Computed values

According to DFT-PBE, LiMnF3 [P6_322] (remark: not the ground state) has a theoretical density of 3.511 g/cc, an average distance from each atom to its closest neighbor of 2.042 angstrom, a cell length a of 5.178 angstrom, a c of 4.843 angstrom and a minimum pair distance r_min around Mn sites of 2.159 angstrom. At the TPSS level, Fe2CoNi [P4/mmm] (-0.5% biaxial strain in the (100) plane) shows a total magnetic moment per atom of 1.95 μ_B/atom. At the DFT (LDA) level, ordered Ta0.5Nb0.5P [P4/mmm] shows a ΔEf of -0.61 eV per atom. According to DFT-PBEsol, TiWPS [P-6m2] has a ΔEf of -0.60 eV per atom. According to DFT-HSE06, HfSnS4 [P2/m] (remark: doubtful: the step to a band edge, which was taken from another method's bands, may not hold here) has a calculated band gap of 0.66 eV. According to DFT-PBEsol, PdCoNi6 [R-3m] (at p = 10 GPa) has a V/N of 10.6 Å³/atom. At the MACE-MPA-0 (machine-learned potential) level, V3Mn3Sn2 [Pm] (at p = 2.5 GPa) shows a V/N of 14.5 Å³/atom. At the r²SCAN+rVV10 level, L11 NiCu [R-3m] (at p = 1.5 GPa) shows an average band velocity magnitude at EF of 4.001 10⁵ m/s and a maximum site-projected spin moment of 0.277 Bohr magnetons.